Calculated properties

crystal	symmetry	case	functional	remark	compression modulus [GPa]
hexagonal Sn2Al6Mn	#189	-	HSE06 hybrid DFT	doubtful	62
trigonal Al3CuNi2	#156	fixed Ni2AgAl3 cell	r2SCAN meta-GGA	-	94